DFT results

DFT (r2SCAN) predicts that Ag$_4$CoIr$_3$Te$_8$ (R$\bar{3}$m) (remark: doubtful: the cell and its end members may not have kept one structure) has an energy of mixing from AgIrTe2 and AgCoTe2 in the R-3m structure of 6.819 meV/atom.